Simulation summary

HfZrCuSi4 (space group Cmcm, #63) by HISS → average DOS within approximately ±0.4 eV of the Fermi level 0.200 states/eV per atom
MgAgCu2 (space group I-4m2) by r2SCAN+SOC → average DOS within approximately ±0.4 eV of the Fermi level 0.282 states/eV per atom
ordered HfSi0.75Ge0.25 (space group Pm-3m, #221) by sX-LDA → average DOS within approximately ±0.4 eV of the Fermi level 0.227 states/eV per atom
Nb2Pt3 (space group C2/m, #12), Au_Pt (next to 8 Nb and 4 Pt), 1 out of 21 by r2SCAN+rVV10 → average DOS within approximately ±0.4 eV of the Fermi level 0.591 states/eV per atom
LaAuAl (space group Imm2, #44) by DFT-PBEsol → average DOS within approximately ±0.4 eV of the Fermi level 0.664 states/eV per atom
Ir7Ga (space group Fm-3m, #225) by DFT-HSE06 → average DOS within approximately ±0.4 eV of the Fermi level 0.545 states/eV per atom
V2Te3 (space group R-3) by AM05 (remark: not the ground state) → average DOS within approximately ±0.4 eV of the Fermi level 0.989 states/eV per atom, spin polarisation near the Fermi level 56.89 %, max. atomic spin moment ms 1.868 Bohr magnetons
RhZnBi4 (space group P4/mmm, #123) by DFT (LDA) (remark: doubtful) → average DOS within approximately ±0.4 eV of the Fermi level 0.394 states/eV per atom
Pd8Zn2Se (space group P4/mmm, #123) by HSEsol → average DOS within approximately ±0.4 eV of the Fermi level 0.407 states/eV per atom
TiV13Co2 (space group Cm), close pair by DFT-PBEsol → average DOS within approximately ±0.4 eV of the Fermi level 1.329 states/eV per atom
Hf8CN7 (space group P2/m, #10), neutral N_i, 32-site supercell by AM05 → average DOS within approximately ±0.4 eV of the Fermi level 0.219 states/eV per atom
YMn2Si (space group R3m, #160), neutral V_Mn (site 2 of 2), 32-site supercell by DFT-PBEsol → average DOS within approximately ±0.4 eV of the Fermi level 0.846 states/eV per atom, spin polarisation near the Fermi level -1.25 %, M_tot per cell 4.492 Bohr magnetons, max. atomic spin moment ms 1.623 Bohr magnetons
Ti4AuAg (space group P4/mmm, #123), neutral V_Au, 24-site supercell by WC → average DOS within approximately ±0.4 eV of the Fermi level 0.866 states/eV per atom
BaSrPdAg (space group F-43m), neutral Ba vacancy, 32-atom cell by DFT-r2SCAN → average DOS within approximately ±0.4 eV of the Fermi level 0.456 states/eV per atom
Ni3Cu (space group C2/m, #12), neutral Cu_Ni (next to 3 Cu and 9 Ni), 36-site supercell by DFT-r2SCAN → average DOS within approximately ±0.4 eV of the Fermi level 0.967 states/eV per atom, spin polarisation near the Fermi level -67.55 %, M_tot per cell 16.34 Bohr magnetons, max. atomic spin moment ms 0.702 Bohr magnetons
MgPd2Cu (space group I4/mmm, #139), Au_Pd (site 1 of 2), 1 out of 16 by DFT-HSE06 → average DOS within approximately ±0.4 eV of the Fermi level 0.197 states/eV per atom
Pd11SiIn4 (space group C2), far pair by HSE12s → average DOS within approximately ±0.4 eV of the Fermi level 0.274 states/eV per atom
FePt4Pd4 (space group I4/mmm, #139) by DFT-r2SCAN → average DOS within approximately ±0.4 eV of the Fermi level 0.871 states/eV per atom, spin polarisation near the Fermi level -19.45 %, max. atomic spin moment ms 3.511 Bohr magnetons
BaAgSi (space group P2_13, #198) by DFT-PBEsol → average DOS within approximately ±0.4 eV of the Fermi level 0.515 states/eV per atom
Mg3Pt3In2 (space group P6_3/mcm, #193), neutral Ne_i, 32-site supercell by DFT-PBEsol → average DOS within approximately ±0.4 eV of the Fermi level 0.340 states/eV per atom
Nb3V8Ru (space group R3m, #160), Ta_Nb (next to 3 Nb, 1 Ru and 12 V), 11.1% Ta doping by r2SCAN+SOC → average DOS within approximately ±0.4 eV of the Fermi level 0.791 states/eV per atom
tantalum disilicide (TaSi2) (space group P3_212, #153), Mg_Si, 1 out of 18 by DFT-HSE06 → average DOS within approximately ±0.4 eV of the Fermi level 0.227 states/eV per atom
CrTi2ZrN4 (space group P4/mmm, #123) by DFT-PBEsol → average DOS within approximately ±0.4 eV of the Fermi level 0.428 states/eV per atom, spin polarisation near the Fermi level 3.99 %, max. atomic spin moment ms 2.252 Bohr magnetons
Fe4CoNi11 (space group P4/mmm, #123), Cu_Fe (site 3 of 3), 25% Cu doping by optB88-vdW → average DOS within approximately ±0.4 eV of the Fermi level 0.944 states/eV per atom, spin polarisation near the Fermi level -56.01 %, M_tot per cell 16.25 Bohr magnetons, max. atomic spin moment ms 2.775 Bohr magnetons
Fe3As (space group Pm-3n, #223) by optB88-vdW → average DOS within approximately ±0.4 eV of the Fermi level 0.726 states/eV per atom, spin polarisation near the Fermi level -31.24 %, max. atomic spin moment ms 2.234 Bohr magnetons
Ta3Cr2Mn (space group Cmmm, #65) by DFT-PBEsol → average DOS within approximately ±0.4 eV of the Fermi level 0.802 states/eV per atom, formation energy referenced to the Cmmm phases of Cr5Mn and Ta5Mn -103.7 meV per atom
A15 V3Pd (space group Pm-3n, #223), Ca_V, 1 out of 24 by DFT-PBEsol → average DOS within approximately ±0.4 eV of the Fermi level 1.241 states/eV per atom
Y2IrRh (space group P4/mmm) by mBEEF → average DOS within approximately ±0.4 eV of the Fermi level 0.414 states/eV per atom
Sc4SnC2Sb (space group P-6m2) by DFT-PBEsol → average DOS within approximately ±0.4 eV of the Fermi level 0.326 states/eV per atom
YRhAuAg (space group Pmmm, #47), Cd_Ag, 1 out of 8 by DFT-r2SCAN → average DOS within approximately ±0.4 eV of the Fermi level 0.299 states/eV per atom
Heusler TiPd2Sn by r2SCAN+rVV10 → average DOS within approximately ±0.4 eV of the Fermi level 0.593 states/eV per atom
orthorhombic Cu2GeSe3 (space group Imm2), Si substituting for Cu, 1 in 10 by SG4 (remark: doubtful: the average over energy may be far from the value at the Fermi level itself, and can even change the other way) → average DOS within approximately ±0.4 eV of the Fermi level 0.200 states/eV per atom